When SnGe3STe2Se (P1) is calculated with SevenNet-l3i5 (machine-learned potential), the volume is 27.1 Å³ per atom.
We ran PET-OMat-S (machine-learned potential) on Hf3RuPd2 (P4/mmm) and found that its volume is 17.9 Å³ per atom.